crystal & space group & case & theory & remark & result \\
\hline
Ru$_{2}$O$_{5}$ & No. 15 & carbon incorporated on the oxygen sublattice (site 3 of 3), sublattice concentration 1/20 & LDA & - & DOS near E$_{F}$ (about ±0.4 eV) 0.594 states/eV per atom \\
Pt2Cu3 & Pm & neutral Cu-on-Pt antisite (site 1 of 4), 30-atom cell & PBEsol & - & DOS near E$_{F}$ (about ±0.4 eV) 0.531 states/eV per atom \\
V$_{2}$RhC & No. 194 & - & HSE06 & - & DOS near E$_{F}$ (about ±0.4 eV) 0.543 states/eV per atom \\
Co$_{5}$Se$_{8}$ & No. 119 & - & r²SCAN-L & - & DOS near E$_{F}$ (about ±0.4 eV) 0.641 states/eV per atom \\
Mg2Pd5P2 & P4/mmm & Li substituting for Pd (14-fold site), 1 in 20 & HSE06 & - & DOS near E$_{F}$ (about ±0.4 eV) 0.191 states/eV per atom \\
CuAl$_{7}$ & No. 225 & - & HSE06 & - & DOS near E$_{F}$ (about ±0.4 eV) 0.309 states/eV per atom \\
ZrNb$_{2}$MoS$_{8}$ & No. 44 & - & MS-B86bl & - & DOS near E$_{F}$ (about ±0.4 eV) 0.632 states/eV per atom \\
filled skutterudite LaPt$_{4}$Ge$_{12}$ & - & - & OFR2 & - & DOS near E$_{F}$ (about ±0.4 eV) 0.469 states/eV per atom \\
Mn2Pt2Ni7 & C2/m & - & v2-sregTM & - & DOS near E$_{F}$ (about ±0.4 eV) 0.967 states/eV per atom; spin polarization around the Fermi energy -37.93 %; maximum site-projected spin moment 3.473 Bohr magnetons \\
Sr2ScTiO6 & C2/m & - & WC & - & DOS near E$_{F}$ (about ±0.4 eV) 0.615 states/eV per atom; maximum site-projected spin moment 0.000 Bohr magnetons \\
PdTeI & No. 131 & sulfur incorporated on the tellurium sublattice, sublattice concentration 1/8 & PBEsol & doubtful & DOS near E$_{F}$ (about ±0.4 eV) 0.464 states/eV per atom \\
Co$_{2}$C & No. 58 & - & HSE06 & - & DOS near E$_{F}$ (about ±0.4 eV) 0.516 states/eV per atom \\